CaNiGe2Si (I4mm); DFT-r2SCAN; 3d orbital population per Ni atom (occupied states) 8.9; occupied Ni 3d band center relative to the Fermi level -2.44 eV; 4s orbital population per Ge atom (occupied states) 1.6; occupied Ge 4s band center relative to the Fermi level -8.53 eV; 4p orbital population per Ge atom (occupied states) 2.9; occupied Ge 4p band center relative to the Fermi level -3.78 eV
C12H24Cl2CuN4O18Sr2 (P-1); r²SCAN+rVV10; 3d orbital population per Cu atom (occupied states) 9.2; VBM-referenced center of mass of the occupied Cu 3d partial DOS -2.28 eV; 2p orbital population per C atom (occupied states) 2.1; VBM-referenced center of mass of the occupied C 2p partial DOS -5.88 eV; 2p orbital population per O atom (occupied states) 4.9; VBM-referenced center of mass of the occupied O 2p partial DOS -4.01 eV
Sr8NiMn2N8 (C2/m); DFT-r2SCAN; 3d orbital population per Ni atom (occupied states) 8.5; occupied Ni 3d band center relative to the Fermi level -2.95 eV; 3d orbital population per Mn atom (occupied states) 5.4; occupied Mn 3d band center relative to the Fermi level -2.93 eV; 2p orbital population per N atom (occupied states) 4.5; occupied N 2p band center relative to the Fermi level -3.19 eV
A15 Ti3Hg (Pm-3n); DFT-r2SCAN; 3d orbital population per Ti atom (occupied states) 3.0; occupied Ti 3d band center relative to the Fermi level -1.12 eV; 5d orbital population per Hg atom (occupied states) 9.8; occupied Hg 5d band center relative to the Fermi level -8.04 eV
Rb3TlTh2Se6 (C2/m); r²SCAN+rVV10; 4p orbital population per Rb atom (occupied states) 6.0; VBM-referenced center of mass of the occupied Rb 4p partial DOS -11.02 eV; 6s orbital population per Tl atom (occupied states) 1.9; VBM-referenced center of mass of the occupied Tl 6s partial DOS -4.03 eV; 6p orbital population per Tl atom (occupied states) 1.0; 6d orbital population per Th atom (occupied states) 2.3
Zr3BBi (Cmcm); DFT-r2SCAN; 6p orbital population per Bi atom (occupied states) 3.6; occupied Bi 6p band center relative to the Fermi level -3.32 eV
Sr2AgIn6 (C2/m); DFT-r2SCAN; 4d orbital population per Ag atom (occupied states) 9.8; occupied Ag 4d band center relative to the Fermi level -5.16 eV; 5s orbital population per In atom (occupied states) 1.3; occupied In 5s band center relative to the Fermi level -5.22 eV; 5p orbital population per In atom (occupied states) 2.2; occupied In 5p band center relative to the Fermi level -2.72 eV
Hf4Zn3In (Pmmm); DFT-r2SCAN; 5d orbital population per Hf atom (occupied states) 3.4; occupied Hf 5d band center relative to the Fermi level -1.83 eV; 3d orbital population per Zn atom (occupied states) 9.9; occupied Zn 3d band center relative to the Fermi level -7.26 eV; 5s orbital population per In atom (occupied states) 1.1; occupied In 5s band center relative to the Fermi level -6.55 eV
WMoCr4 (F-43m); DFT-r2SCAN; 5d orbital population per W atom (occupied states) 4.9; occupied W 5d band center relative to the Fermi level -2.67 eV; 4d orbital population per Mo atom (occupied states) 5.2; occupied Mo 4d band center relative to the Fermi level -2.64 eV; 3d orbital population per Cr atom (occupied states) 5.2; occupied Cr 3d band center relative to the Fermi level -2.27 eV
C24H26N4Ni2O16 (P-1); r²SCAN+rVV10; 2p orbital population per N atom (occupied states) 3.0; VBM-referenced center of mass of the occupied N 2p partial DOS -6.13 eV; 1s orbital population per H atom (occupied states) 0.5; VBM-referenced center of mass of the occupied H 1s partial DOS -6.91 eV; 3d orbital population per Ni atom (occupied states) 8.2; VBM-referenced center of mass of the occupied Ni 3d partial DOS -1.68 eV
CdMnCl6 (R-3m); r²SCAN+U+rVV10; 4d orbital population per Cd atom (occupied states) 10; VBM-referenced center of mass of the occupied Cd 4d partial DOS -6.71 eV; 3d orbital population per Mn atom (occupied states) 5.0; VBM-referenced center of mass of the occupied Mn 3d partial DOS -3.86 eV; 3p orbital population per Cl atom (occupied states) 5.4; VBM-referenced center of mass of the occupied Cl 3p partial DOS -1.61 eV
La5In2Te2 (Cmce); r²SCAN+rVV10; 5d orbital population per La atom (occupied states) 2.1; occupied La 5d band center relative to the Fermi level -1.84 eV; 4f orbital population per La atom (occupied states) 0.1; occupied La 4f band center relative to the Fermi level -1.52 eV; 5s orbital population per In atom (occupied states) 1.1; occupied In 5s band center relative to the Fermi level -5.28 eV
Sr2Pt3ZnAs4 (P-4m2); DFT-r2SCAN; 4p orbital population per As atom (occupied states) 3.9; occupied As 4p band center relative to the Fermi level -4.07 eV
RhPt2Zn (Cmmm); DFT-r2SCAN; 4d orbital population per Rh atom (occupied states) 8.3; occupied Rh 4d band center relative to the Fermi level -2.66 eV; 5d orbital population per Pt atom (occupied states) 9.0; occupied Pt 5d band center relative to the Fermi level -3.58 eV; 3d orbital population per Zn atom (occupied states) 10; occupied Zn 3d band center relative to the Fermi level -7.35 eV
Hf2ZrNi2Pt2As4 (Pm); DFT-r2SCAN; 5d orbital population per Pt atom (occupied states) 8.8; occupied Pt 5d band center relative to the Fermi level -4.07 eV; 4s orbital population per As atom (occupied states) 1.6; occupied As 4s band center relative to the Fermi level -12.37 eV; 4p orbital population per As atom (occupied states) 3.7; occupied As 4p band center relative to the Fermi level -4.60 eV
SrPd2Al9 (I41/amd); DFT-r2SCAN; 4d orbital population per Pd atom (occupied states) 9.3; occupied Pd 4d band center relative to the Fermi level -4.64 eV; 3p orbital population per Al atom (occupied states) 2.2; occupied Al 3p band center relative to the Fermi level -4.12 eV